Computed values

Calculations on the (001) surface of Pu2Pt [Pnma] (9.2 Å film) with optPBE-vdW (remark: doubtful: it includes the strain energy of another functional's geometry) yield a surface energy of 1.1 J/m².
With GAM, we obtain for a slab cut parallel to the (101̄0) plane of Mg₃Sc₃Pd₂Au (thickness ≈ 12 Å, indices referred to the ordered cell, Ca substituted for the outermost Mg) a density of states within about 0.2 eV of the Fermi level of 0.969 states/eV per atom.
With r2SCAN meta-GGA, we obtain for Ga_Au in tetragonal BaCa₂Au₂ [I4/mmm, #139] (substituted fraction x = 1/10) a density of states within about 0.4 eV of the Fermi level of 0.760 states/eV per atom.
With GGA-PBEsol, we obtain for V_O⁰ (next to 4 Mg and 2 Ni) in rhombohedral Mg₅Ni₃O₈ [R3̄m, #166] (supercell of 32 atoms) a net spin moment of the cell of 10.09 μB and a largest spin moment on one atom of 1.525 μB.
With HSE06 hybrid DFT, we obtain for V_Pd⁰ in monoclinic PdAgS₄ [P2/c, #13] (supercell of 24 atoms) (remark: doubtful: the cell's symmetry or starting geometry may have kept it from a lower structure) a density of states within about 0.4 eV of the Fermi level of 0.374 states/eV per atom.
With r2SCAN meta-GGA, we obtain for O_N (next to 6 Mo) in trigonal TiMoAlN [P3̄m1, #164] (substituted fraction x = 1/8) a density of states within about 0.4 eV of the Fermi level of 0.501 states/eV per atom.
With MS-B86bl, we obtain for Sn_In in rock-salt indium monotelluride (substituted fraction x = 1/16) (remark: doubtful: it includes the strain energy of another functional's geometry) a substitution energy of 0.1 eV.
With r²SCAN+rVV10, we obtain for monoclinic Ag₂CdSiS₃Se(010) surface [Cm, #8] (thickness t = 15.7 Å) a surface energy of 0.6 J/m².
With PET-OMat-S (machine-learned potential), we obtain for cubic ScPtNiSn [F4̄3m, #216] a shear modulus (Hill average) of 20.24 GPa, a Young's modulus (Hill average) of 57.80 GPa, an elastic constant C11 of 138.3 GPa, an elastic constant C12 of 130.5 GPa, an elastic constant C44 of 50.20 GPa and a Poisson's ratio (Hill average) of 0.428.
Calculations on K2SBr5Cl [I4mm] with MS0 yield a mean electron mass of 0.39 electron masses.
Calculations on Cu substituting for Fe in Be12Fe [I4/mmm] (1 in 4) with r2SCAN meta-GGA yield a density of states within about 0.4 eV of the Fermi level of 0.162 states/eV per atom.
With SevenNet-l3i5 (machine-learned potential), we obtain for monoclinic Ca₃Ir₂Ge₄ [C2/m, #12] a shear modulus (Hill average) of 24.99 GPa, a Young's modulus (Hill average) of 66.97 GPa, a Poisson's ratio (Hill average) of 0.340, a longitudinal speed of sound in a polycrystal of 3.850 km/s, a transverse speed of sound in a polycrystal of 1.895 km/s and an elastic Debye temperature of 229.3 K.
With PBEsol+DMFT, we obtain for the (11-20) surface of Mn2FeCo [R3m] (3.6 Å film) a theoretical band gap of 0.0 eV.
With r²SCAN+rVV10, we obtain for Pt_Mn in namansilite (NaMnSi₂O₆) (substituted fraction x = 1/4) (remark: doubtful: it includes the strain energy of another functional's geometry) a substitution energy of 5.3 eV.
Calculations on orthorhombic CdSnSCl₂ [Cmcm, #63] with DFT-LDA yield an energy of formation of -1.0 eV per atom.
With r²SCAN+SOC, we obtain for the (101) surface of ZrAu [P4/nmm] (12.2 Å film) (remark: doubtful: it includes the strain energy of another functional's geometry) a surface energy of 2.0 J/m².